| crystal | space group | system | method | remark | ∫(ρ↑ − ρ↓) dV over the atom's Voronoi cell [electrons] |
|---|---|---|---|---|---|
| monoclinic HfO<sub>2</sub> | P2<sub>1</sub>/c | defect pair of sulfur replacing oxygen and copper at an interstitial site, charge 0, spin 1/2, on the O site with 3 Hf at a mean 2.08 Å, about C1 symmetry, nucleus: Hf with 7 O at 2.08 to 2.28 Å and 1 Cu at 2.65 Å, 2.65 Å from the atom with the most spin | r2SCAN on HSE06 geometries | this charge is never the stable one | 0.161 |
| Si-I | - | defect pair of substitutional selenium and substitutional zinc, charge +1, spin 1/2, about Cs symmetry, nucleus: Zn with 3 Si at 2.33 to 2.40 Å and 1 Se at 2.62 Å, part of the defect, 2.4 Å from the atom with the most spin | r2SCAN on HSE06 geometries | probably depends on the cell's size | 0.091 |
| 4H-CSi | - | defect pair of fluorine replacing carbon and vanadium replacing silicon, 4H polytype, charge 0, spin 1, on the hexagonal site of Si and the quasi-cubic site of C, about Cs symmetry, nucleus: C with 3 Si at 1.85 to 1.87 Å and 1 V at 2.01 Å, 2.01 Å from the atom with the most spin, mean of 2 alike | r2SCAN on HSE06 geometries | - | -0.012 |
| β-Ga<sub>2</sub>O<sub>3</sub> | - | defect pair of fluorine replacing oxygen and lithium replacing gallium, charge +2, spin 3/2, on the Ga site with 4 O at a mean 1.84 Å and the O site with 4 Ga at a mean 2.01 Å, about Cs symmetry, nucleus: Ga with 6 O at 1.93 to 2.06 Å, 4.4 Å from the atom with the most spin, mean of 2 alike | r2SCAN on HSE06 geometries | the ground state is unsure | -0.007 |
| β-Si3N4 | P63/m | Os on Si's site, charge +2, spin 1, about Cs symmetry, nucleus: Si with 4 N at 1.71 to 1.80 Å, 3.26 Å from the atom with the most spin, mean of 2 alike | PBEsol on HSE06 geometries | the ground state is unsure | 0.013 |
| HfO<sub>4</sub>Zr | Pc | defect pair of aluminum replacing zirconium and carbon replacing oxygen, polar orthorhombic phase, Hf and Zr in alternate (001) planes, charge 0, spin 1/2, on the O site with 1 Hf and 2 Zr at a mean 2.11 Å, about C1 symmetry, nucleus: C with 1 O at 1.48 Å, 1 Al at 1.94 Å and 1 Hf at 2.31 Å, part of the defect and with the most spin | r2SCAN on HSE06 geometries | - | 0.751 |
| monoclinic O<sub>2</sub>Zr | - | defect pair of niobium replacing zirconium and hydrogen at an interstitial site, charge +1, spin 1/2, about C1 symmetry, nucleus: Zr with 7 O at 2.05 to 2.26 Å, 3.41 Å from the atom with the most spin | r2SCAN on HSE06 geometries | - | 0.012 |
| diamond (C) | - | defect pair of substitutional magnesium and substitutional oxygen, charge -1, spin 1/2, about Cs symmetry, nucleus: C with 4 C at 1.53 to 1.55 Å, 2.34 Å from the atom with the most spin | r2SCAN on HSE06 geometries | - | 0.026 |